{"formula": "In2Ga3P5", "sg": "R3m", "xc": "PET-MAD-S 1.6 (machine-learned potential)", "bulk modulus B [GPa]": 72}
{"formula": "InPbS2", "sg": "P4/mmm", "xc": "DFT (r2SCAN)", "cell volume per atom [Å^3/atom]": 24.7}